1. Cu with 0.11% Zr, 200 nm grains and Σ5(310) boundaries: PBE segregation energy in McLean's isotherm solute left in the grains 0.053 at%
2. Cu_(1−x)Zr_x (x = 0.41%) with 30 nm crystallites and Σ5(310) grain boundaries: PBE segregation energy in McLean's isotherm solute left in the grains 0.027 at%
3. Ag_(1−x)Sn_x (x = 0.15%) with 25 nm crystallites and Σ5(310) grain boundaries: PBE segregation energy in McLean's isotherm solute left in the grains 0.107 at%
4. Al with 0.15% Y, 200 nm grains and Σ5(310) boundaries: PBE segregation energy in McLean's isotherm solute left in the grains 0.086 at%
5. Cu_(1−x)Zr_x (x = 0.5%) with 30 nm crystallites and Σ5(310) grain boundaries: VASP (PBEsol) with Borisov's relation solute left in the grains 0.124 at%, segregation energy -1.75 eV
6. Ag_(1−x)Sc_x (x = 0.8%) with 25 nm crystallites and Σ5(310) grain boundaries: PBE segregation energy in McLean's isotherm solute left in the grains 0.281 at%
7. Cu_(1−x)Zr_x (x = 0.09%) with 200 nm crystallites and Σ5(310) grain boundaries: PBE segregation energy in McLean's isotherm solute left in the grains 0.033 at%